Calculated properties

According to SevenNet-0 (machine-learned potential), HfTaAl2 (space group Cmmm) (remark: doubtful: it relaxed to a cell whose proportions differ from the given one's by over 8%) has an energy of formation of -0.33 eV/atom.
According to rev-vdW-DF2, monoclinic SrSb$_{3}$ (space group C2/m, no. 12) (remark: doubtful: it includes the strain energy of another functional's geometry) has an energy of formation of -0.43 eV/atom.